DFT results

Compound & Symmetry & Case & Theory & Remark & Result & experiment \\
\hline
Tl4InBr5 & I4/m & (110)-oriented surface, thickness t = 14.6 Å & hybrid DFT (HSE06) & - & IP 5.44 eV & - \\
K2Ag2ZrTe4 & C2 & neutral K vacancy (V_{K}), cell size N_atoms = 36 & DFT (r2SCAN) & doubtful: the result may have an error that comes from the set-up or the analysis & average displacement of first-nearest-neighbor atoms away from the defect site -0.033 Å & - \\
sodium hydride & Fm-3m & (001)-oriented surface, thickness t = 14.3 Å & PET-OMAD-S (machine-learned potential) & - & specific surface energy 0.21 J/m^2 & - \\
Ti2InN & R-3m & (11-20)-oriented surface, thickness t = 7.7 Å & DFT (r2SCAN) & - & computed E_gap 0.00 eV & bulk Ti2InN (Cr2AlC type, P63/mmc): band gap = 0 eV (a metal, no gap) \\